* bare Mo(110), reaction Ru(cymene)(chd) → C16H21Ru* + H* (by C-H scission; Ru(cymene)(chd) = (1,3-cyclohexadiene)(p-cymene)ruthenium), 1.12 nm² cell, gas at 10 Pa: transition-state theory on optB88-vdW//r2SCAN+rVV10 (remark: r2SCAN+rVV10 missed its lab check on sticking probabilities; assumes that the H is carried off; crowded by its periodic images; the adsorbed molecule has a nearly broken bond) log₁₀ of the net reaction rate per surface site (s⁻¹) at 150 °C, side reactions ignored -7.9, log₁₀ of the net reaction rate per surface site (s⁻¹) at 250 °C, side reactions ignored -3.9, log₁₀ of the net reaction rate per surface site (s⁻¹) at 350 °C, side reactions ignored -1.3, log₁₀ of the net reaction rate per surface site (s⁻¹) at 450 °C, side reactions ignored 0.7
* non-crystalline HfO2 with 6.7 surface OH groups per square nanometer, reaction Hf(NEtMe)4 → HfC12H32N4(H)* (in which the surface's O-H bond parts, with what it took from the surface in brackets; Hf(NEtMe)4 = tetrakis(ethylmethylamido)hafnium), 1.19 nm² supercell, gas pressure 10 Pa: transition-state theory on rev-vdW-DF2//r2SCAN+rVV10 (remark: this method missed its lab check on sticking probabilities; crowded by its periodic images; includes a rearrangement of the surface; one patch of a glass that a learned potential made; the product can fall back, so it assumes a further step that takes 1 s; with estimated vibrations) log₁₀ of the net reaction rate per surface site (s⁻¹) at 150 °C, side reactions ignored 4.1, log₁₀ of the net reaction rate per surface site (s⁻¹) at 250 °C, side reactions ignored 3.6, log₁₀ of the net reaction rate per surface site (s⁻¹) at 350 °C, side reactions ignored 0.3, log₁₀ of the net reaction rate per surface site (s⁻¹) at 450 °C, side reactions ignored -2.3
* bare Ru(0001), bis(ethylcyclopentadienyl)ruthenium adsorbed on a full inhibitor layer of (tert-butyl)(dimethylamino)dimethylsilane (bound by SiMe2(tBu)(NMe2) → SiC8H20N* + ½ H2; 1.9 per nm²), less one molecule per cell,, 1.57 nm² cell, gas at 10 Pa: transition-state theory on rev-vdW-DF2//r2SCAN+rVV10 (remark: not checked against measurements; the inhibitors move aside, over an unknown barrier; with estimated vibrations) log10 of the equilibrium fractional coverage by the intact molecule at 250 °C, ignoring reactions 0.0
* 2×1 reconstruction of Si(100) with one NH2 and one H coadsorbed on each dimer and NH2 at the same end of every dimer in a row, reaction Si-H* + Ru(tmm)(CO)3 → Si-Ru(CO)3(tmm·H)* (Ru(tmm)(CO)3 = tricarbonyl(trimethylenemethane)ruthenium), 1.18 nm² supercell, gas pressure 10 Pa: transition-state theory on ωB97M-V//r2SCAN+rVV10 (remark: r2SCAN+rVV10 missed its lab check on sticking probabilities; from a constrained structure, not a true saddle; with estimated vibrations) log10(k/s⁻¹) from the adsorbed state at 250 °C -8.2
* clean TiN(100), reaction [C3H7O]* + MoCl5 → Cl* + [C3H7O]MoCl4 at a full inhibitor layer of isopropanol (bound by iPrOH → C3H7O* + ½ H2; 5.0 per nm²), 1.78 nm² supercell: optB88-vdW//r2SCAN+rVV10 (remark: not checked against measurements; from a constrained structure, not a true saddle) apparent activation energy relative to the separated reactants 1.00 eV
* clean NiSi(010) (Pnma setting, b the shortest axis), reaction Ru(EtCp)2 → Ru(EtCp)* + EtCp* (Ru(EtCp)2 = bis(ethylcyclopentadienyl)ruthenium) at a full inhibitor layer of butanethiol (bound by BuSH → C4H9S* + H*; 4.4 per nm²), less one molecule per cell,, 1.13 nm² supercell, gas pressure 10 Pa: transition-state theory on optB88-vdW//r2SCAN+rVV10 (remark: not checked against measurements; from a constrained structure, not a true saddle; the final products' energy is unknown; the reference layer relaxed to a lower form; the slab has a lower form; with estimated vibrations) log₁₀ of the net reaction rate per surface site (s⁻¹) at 150 °C, side reactions ignored -43.5, log₁₀ of the net reaction rate per surface site (s⁻¹) at 250 °C, side reactions ignored -35.5, log₁₀ of the net reaction rate per surface site (s⁻¹) at 350 °C, side reactions ignored -30.0
* clean tungsten (110) surface, reaction HfCp(NMe2)3 → C11H22HfN3* + H* (by C-H scission; HfCp(NMe2)3 = (cyclopentadienyl)tris(dimethylamido)hafnium) at a full inhibitor layer of butanethiol (bound by BuSH → C4H9S* + ½ H2; 6.1 per nm²), less one molecule per cell,, 1.48 nm² supercell, gas pressure 10 Pa: transition-state theory on rev-vdW-DF2//r2SCAN+rVV10 (remark: not checked against measurements; from a constrained structure, not a true saddle; the reference layer relaxed to a lower form; with estimated vibrations) Arrhenius activation energy referenced to the adsorbed state at 250 °C 5.23 eV, log10(k/s⁻¹) from the adsorbed state at 250 °C -42.2, base-10 logarithm of the reactive sticking coefficient, 250 °C -57.1
* amorphous Si3N4 with 4.3 NH2 and 4.3 NH per nm², reaction [C2H4S2]H* + Ru(EtCp)2 → [C2H4S2]Ru(EtCp)* + EtCpH (Ru(EtCp)2 = bis(ethylcyclopentadienyl)ruthenium) at a full inhibitor layer of 1,2-ethanedithiol (bound by ethanedithiol + NH2* → C2H5S2* + NH3; 3.4 per nm²), less one molecule per cell,, 1.16 nm² cell: r2SCAN+rVV10 (remark: not checked against measurements; a lower path may exist; its edge-sharing tetrahedra may be unusually reactive; one patch of a glass that a learned potential made; the reference layer relaxed to a lower form; the slab has a lower form) apparent activation energy relative to the separated reactants 0.86 eV, activation energy from the adsorbed state 1.69 eV
* amorphous WO3 with 4.1 OH per nm² (a model of tungsten's native oxide), carrying the product of Ru(PhEt)(Et-chd) → Ru(PhEt)* + Et-chd, reaction Ru(PhEt)* + H2 → Ru(H2)* + PhEt, 1.46 nm² supercell, gas pressure 10 Pa: transition-state theory on optB88-vdW//r2SCAN+rVV10 (remark: not checked against measurements; a lower path may exist; a spin crossing wasn't calculated; its electronic state is in doubt; one patch of a glass that a learned potential made; the adsorbed product is no minimum; the precursor's own reaction is doubtful; the products lie above the transition state; the saddle covers only an earlier part of the step) log₁₀ of the net reaction rate per surface site (s⁻¹) at 150 °C, side reactions ignored -17.8, log₁₀ of the net reaction rate per surface site (s⁻¹) at 250 °C, side reactions ignored -12.9, log₁₀ of the net reaction rate per surface site (s⁻¹) at 350 °C, side reactions ignored -9.5, log₁₀ of the net reaction rate per surface site (s⁻¹) at 450 °C, side reactions ignored -7.1
* bare NiAl(110), reaction HfCl4 → HfCl3* + Cl* at a full inhibitor layer of butanethiol (bound by BuSH → C4H9S* + ½ H2; 6.5 per nm²), 0.92 nm² cell, gas at 10 Pa: transition-state theory on r2SCAN+rVV10 (remark: not checked against measurements; an inhibitor lifts off the surface, over an unknown barrier; from a constrained structure, not a true saddle; includes a rearrangement of the surface; its electronic state is in doubt; the inhibitors move aside, over an unknown barrier; with estimated vibrations) log10 of the prefactor of the reaction from the adsorbed state in s⁻¹ at 250 °C 12.5, log10(k/s⁻¹) from the adsorbed state at 250 °C -17.3
* clean copper (111) surface, HfCl4 adsorbed on a full inhibitor layer of FC6H4NH2 (bound by FC6H4NH2 → C6H5NF* + ½ H2; 5.4 per nm²), less one molecule per cell,, 1.48 nm² supercell: optB88-vdW//r2SCAN+rVV10 (remark: not checked against measurements) adsorption energy of the intact molecule, negative when bound -0.54 eV
* non-crystalline SiO2 with 4.1 surface OH groups per square nanometer, reaction [C6H5O]* + Ru(EtCp)2 → EtCp* + [C6H5O]Ru(EtCp) (Ru(EtCp)2 = bis(ethylcyclopentadienyl)ruthenium) at a full inhibitor layer of phenol (bound by phenol + OH* → C6H5O* + H2O; 4.1 per nm²), less one molecule per cell,, 1.45 nm² supercell, gas pressure 10 Pa: transition-state theory on ωB97M-V//r2SCAN+rVV10 (remark: not checked against measurements; from a constrained structure, not a true saddle; one patch of a glass that a learned potential made; the slab has a lower form; with estimated vibrations) Arrhenius activation energy referenced to the adsorbed state at 250 °C 4.75 eV, log10(k/s⁻¹) from the adsorbed state at 250 °C -34.7, base-10 logarithm of the reactive sticking coefficient, 250 °C -43.6
* bare Pt(111), reaction [C4H7O]* + MoCl5 → Cl* + [C4H7O]MoCl4* at a full inhibitor layer of butanal (bound by butanal → C4H7O* + ½ H2; 5.4 per nm²), 1.67 nm² cell: r2SCAN+rVV10 (remark: not checked against measurements; an unconfirmed saddle; the reference layer relaxed to a lower form) apparent activation energy relative to the separated reactants 0.53 eV
* AlN(0001), with NH2 on three in four of the top Al atoms and NH3 on the rest, carrying the product of N-H* + Ru(acac)3 → N-Ru(acac)2* + Hacac, reaction Ru(acac)2* + H2 → RuH(acac)* + Hacac, 1.00 nm² supercell: r2SCAN+rVV10 (remark: not checked against measurements; the gaseous product is hardly bound there; the polar slab has an unscreened field; the precursor's own reaction is doubtful) reaction energy to the adsorbed products, relative to the separated reactants 0.88 eV
* OH/H2O-terminated GaN(0001), with OH on 3/4 and H2O on 1/4 of the topmost Ga atoms, reaction O-H* + Hf(NMe2)4 → O-Hf(NMe2)3* + HNMe2 (with further changes of bonds; Hf(NMe2)4 = tetrakis(dimethylamido)hafnium), 1.05 nm² supercell, gas pressure 10 Pa: transition-state theory on rev-vdW-DF2//r2SCAN+rVV10 (remark: this method missed its lab check on sticking probabilities; a lower path may exist; a lower, reacted state exists; other bonds change too; the polar slab has an unscreened field; the slab has a lower form) log₁₀ of the net reaction rate per surface site (s⁻¹) at 150 °C, side reactions ignored -0.4, log₁₀ of the net reaction rate per surface site (s⁻¹) at 250 °C, side reactions ignored -1.5, log₁₀ of the net reaction rate per surface site (s⁻¹) at 350 °C, side reactions ignored -2.3, log₁₀ of the net reaction rate per surface site (s⁻¹) at 450 °C, side reactions ignored -2.8
* clean rhodium (111) surface, reaction HfCl4 → HfCl3* + Cl* at a full inhibitor layer of (dimethylamino)trimethylsilane (bound by SiMe3(NMe2) → SiC5H14N* + ½ H2; 2.0 per nm²), less one molecule per cell,, 0.99 nm² supercell, gas pressure 10 Pa: transition-state theory on optB88-vdW//r2SCAN+rVV10 (remark: not checked against measurements; its electronic state is in doubt; r2SCAN+rVV10's magnetism here may be an artefact; the product can fall back, so it assumes a further step that takes 1 s; with estimated vibrations) log₁₀ of the net reaction rate per surface site (s⁻¹) at 150 °C, side reactions ignored 4.1, log₁₀ of the net reaction rate per surface site (s⁻¹) at 250 °C, side reactions ignored 3.8, log₁₀ of the net reaction rate per surface site (s⁻¹) at 350 °C, side reactions ignored 3.5
* (0001) surface of wurtzite CoO bearing 5.7 bridging OH groups per square nanometre, representing cobalt native oxide, reaction [C6H6N]* + Ru(tmm)(CO)3 → [C6H6N]Ru(tmm)(CO)2* + CO (Ru(tmm)(CO)3 = tricarbonyl(trimethylenemethane)ruthenium) at a full inhibitor layer of aniline (bound by aniline + OH* → C6H6N* + H2O; 3.6 per nm²), less one molecule per cell,, 1.40 nm² supercell, gas pressure 10 Pa: transition-state theory on r2SCAN+rVV10 (remark: not checked against measurements; a higher saddle may lie on the way; from a constrained structure, not a true saddle; other bonds change too; the constraint may raise the top; with estimated vibrations) log₁₀ of the net reaction rate per surface site (s⁻¹) at 150 °C, side reactions ignored -36.8, log₁₀ of the net reaction rate per surface site (s⁻¹) at 250 °C, side reactions ignored -30.1, log₁₀ of the net reaction rate per surface site (s⁻¹) at 350 °C, side reactions ignored -25.5
* bare amorphous Al2O3, reaction HfCl4 → HfCl3* + Cl* at a full inhibitor layer of aniline (bound by aniline → C6H6N* + H*; 2.7 per nm²), 1.11 nm² cell: rev-vdW-DF2//r2SCAN+rVV10 (remark: not checked against measurements; one patch of a glass that a learned potential made) apparent activation energy relative to the separated reactants 0.88 eV, activation energy from the adsorbed state 1.92 eV, TS energy on the inhibited surface relative to that on the uninhibited surface, each at its best site 3.15 eV
* wurtzite-phase ZnO(0001) hydroxylated to a coverage of 5.6 bridge-bonded OH per nm², reaction Hf(NMe2)4 → Hf(NMe2)3* + NMe2* (Hf(NMe2)4 = tetrakis(dimethylamido)hafnium) at a full inhibitor layer of (dimethylamino)trimethylsilane (bound by SiMe3(NMe2) + H* → SiC3H9* + C2H7N; 2.8 per nm²), 1.44 nm² supercell: r2SCAN+rVV10 (remark: an unconfirmed saddle; the polar slab has an unscreened field) Bader charge of the reacting Zn atom at the transition state 1.30 e, Bader charge of the reacting O atom at the transition state -1.24 e, Bader charge of the reacting Hf atom at the transition state 2.44 e, Bader charge of the reacting N atom at the transition state -1.25 e
* bare Ir(111), MoO2Cl2 adsorbed on a full inhibitor layer of butanethiol (bound by BuSH → C4H9S* + ½ H2; 5.7 per nm²), 1.59 nm² cell: rev-vdW-DF2//r2SCAN+rVV10 (remark: not checked against measurements) adsorption energy of the intact molecule, negative when bound -0.51 eV
* H-terminated Ge(100)-(2×1), one H per surface dimer atom, reaction Ge-H* + PH2(tBu) → Ge-PH(tBu)* + H2 (PH2(tBu) = (tert-butyl)phosphine), 1.28 nm² supercell: ωB97M-V//r2SCAN+rVV10 (remark: not checked against measurements) reaction energy to the adsorbed products, relative to the separated reactants -0.50 eV, ΔEr for non-interacting reactants going to non-interacting products -0.45 eV, energy required to desorb the gaseous product 0.05 eV
* clean TiSi2(001) with the C54 structure, reaction Hf(NMe2)4 → C8H23HfN4* + H* (by C-H scission; Hf(NMe2)4 = tetrakis(dimethylamido)hafnium) at a full inhibitor layer of butanal (bound by butanal → C4H7O* + H*; 3.8 per nm²), less one molecule per cell,, 1.57 nm² supercell, gas pressure 10 Pa: transition-state theory on optB88-vdW//r2SCAN+rVV10 (remark: not checked against measurements; a product has no bond to the surface, and might desorb; assumes that the H is carried off; the inhibitors move aside, over an unknown barrier; the slab has a lower form; with estimated vibrations) log₁₀ of the net reaction rate per surface site (s⁻¹) at 150 °C, side reactions ignored -6.3, log₁₀ of the net reaction rate per surface site (s⁻¹) at 250 °C, side reactions ignored -6.0, log₁₀ of the net reaction rate per surface site (s⁻¹) at 350 °C, side reactions ignored -6.2
* amorphous TiO2 surface with an OH density of 4.1 nm⁻² and chemisorbed O-MoO2(acac)* formed when MoO2(acac)2 reacts at O-H* and releases Hacac, reaction MoO2(acac)* + H2 → MoHO2* + Hacac, 1.46 nm² supercell: r2SCAN+rVV10 (remark: one patch of a glass that a learned potential made; the precursor's own reaction is doubtful) zero-point correction to the TS energy referenced to the separated reactants 0.12 eV